First-principles data

DFT (r2SCAN) predicts that C substituting for N (site 4 of 4) in In$_3$Al$_2$GaN$_6$ [No. 8] (1 out of 24) has a net spin moment of the cell of 1 μB and a largest spin moment on one atom of 0.292 μB.
DFT (r2SCAN) predicts that monoclinic BiVO$_4$ [No. 15] (remark: doubtful: it includes the strain energy of another functional's geometry) has an energy of formation of -1.98 eV per atom.